First-principles data

| Crystal | Symmetry | Case | Functional | Remark | Substitution energy E_sub [eV] |
|---|---|---|---|---|---|
| Fe2Pd9Bi | No. 123 | Ag substitutional on Pd (AgPd) (site 4 of 4), 1 in 18 | SevenNet-l3i5 (machine-learned potential) | - | 0.29 |
| Ca4Ni | No. 166 | Co substitutional on Ni (CoNi), 1 in 7 | DFT-LDA | doubtful: it includes the strain energy of another functional's geometry | 0.95 |
| Mg3HfZr12 | No. 123 | Ca substitutional on Mg (CaMg) (site 1 of 2), 1 in 6 | HSE | - | 1.91 |
| SrAu3Si2 | No. 2 | Sn substitutional on Si (SnSi) (6-fold site), 1 in 8 | r²SCAN+SOC | doubtful: it includes the strain energy of another functional's geometry | -0.19 |
| NaCl-type indium(III) arsenide | - | Au substitutional on In (AuIn), 1 in 27 | GGA-PBEsol | doubtful | 0.53 |
| luzonite Cu3AsS4 | - | Pb substitutional on As (PbAs), 1 in 4 | r²SCAN+SOC | doubtful: it includes the strain energy of another functional's geometry | -0.04 |
| 2H-tin(IV) sulfide | - | Ag substitutional on Sn (AgSn), 1 in 9 | mBEEF | doubtful: it includes the strain energy of another functional's geometry | 3.08 |
| YNi3Si3 | No. 139 | Cu substitutional on Ni (CuNi) (5-fold site), 1 in 12 | MACE-MPA-0 (machine-learned potential) | - | 1.04 |
| NiCuGa4 | No. 69 | Zn substitutional on Ni (ZnNi), 1 in 4 | r²SCAN | - | 1.11 |
| Sr4PbS5 | I4/mmm | Sb substituting for S (next to 6 Sr), 1 in 25 | HSE | doubtful: it includes the strain energy of another functional's geometry | 4.40 |
| chalcopyrite CuAlSe2 | I-42d | Sn substituting for Cu, 1 in 10 | GGA-PBEsol | doubtful | 2.28 |
| Hf3ZrBi2P2 | No. 156 | Ta substitutional on Zr (TaZr), 1 in 4 | DFT-LDA | doubtful: it includes the strain energy of another functional's geometry | 1.62 |
| CuHg2BS4 | No. 82 | Zn substitutional on Hg (ZnHg) (site 1 of 2), 1 in 8 | r²SCAN | - | -1.49 |
| Ti2Co6B | Fm-3m | Pd substituting for Co, 1 in 24 | MACE-MPA-0 (machine-learned potential) | - | 0.09 |
| TaNbMo4P6 | No. 187 | Sb substitutional on P (SbP) (next to 3 Mo and 3 Ta), 1 in 18 | optB88-vdW | doubtful: it includes the strain energy of another functional's geometry | 2.64 |
| scheelite-type potassium perruthenate | - | Rb at the K position, 1 out of 4 | GGA-PBEsol | - | 0.04 |
| germanium(IV) sulfide | No. 137 | Rh substitutional on Ge (RhGe), 1 in 8 | r²SCAN+D3(BJ) | doubtful | 2.02 |
| Ti2VMo2 | No. 166 | Hf substitutional on Ti (Hf_Ti), 1 in 14 | GGA-PBEsol | - | 0.43 |
| In4Ga3As3Sb4 | P1 | Zn substituting for In (site 1 of 4), 1 in 8 | BEEF-vdW | doubtful: it includes the strain energy of another functional's geometry | 0.20 |
| Ba2SrMgO | No. 123 | Y substitutional on Ba (YBa), 1 in 12 | MS-PBEl | doubtful: it includes the strain energy of another functional's geometry | -0.27 |
| RhPtNiGa | No. 216 | Cu substitutional on Pt (CuPt), 1 in 8 | MACE-MPA-0 (machine-learned potential) | - | 0.53 |
| MgAl2TiO6 | No. 146 | S substitutional on O (SO) (site 1 of 2), 1 in 24 | HSE | - | 5.41 |
| La2AuCu4Si3 | No. 21 | Sb substitutional on Si (SbSi) (4-fold site), 1 in 9 | GGA-PBEsol | - | -0.30 |
| CoNiAgCu | No. 25 | Cd substitutional on Ag (CdAg), 1 in 8 | r²SCAN | - | -0.37 |
| Sc4GeC2Bi | P-6m2 | B substituting for C, 1 in 8 | MACE-MPA-0 (machine-learned potential) | - | 1.38 |
| TiWCN | No. 143 | Nb substitutional on Ti (NbTi) (site 3 of 3), 1 in 9 | PET-OMAD-S (machine-learned potential) | - | 0.42 |
| Pt3In2 | No. 194 | Ta substitutional on In (TaIn) (site 2 of 3), 1 in 16 | r²SCAN+SOC | doubtful: it includes the strain energy of another functional's geometry | 0.53 |
| Nb3B4 | C2/m | Na substituting for Nb (12-fold site), 1 in 15 | HSE | - | 3.46 |
| Cd2Hg4Se3Te3 | Cm | Ga substituting for Hg (next to 2 Se and 2 Te), 1 in 12 | HSE | doubtful | 0.06 |
| MgHf4InC2 | No. 187 | Hg substitutional on In (HgIn), 1 in 4 | r²SCAN+SOC | doubtful: it includes the strain energy of another functional's geometry | 0.35 |
| Al7N2As5 | No. 8 | Te substitutional on As (TeAs) (site 3 of 3), 1 in 10 | vdW-DF-cx | doubtful: it includes the strain energy of another functional's geometry | 0.51 |
| CaSn3S4 | No. 65 | Br substitutional on S (BrS) (next to 2 Ca and 4 Sn), 1 in 16 | SOGGA11 | doubtful: it includes the strain energy of another functional's geometry | 2.03 |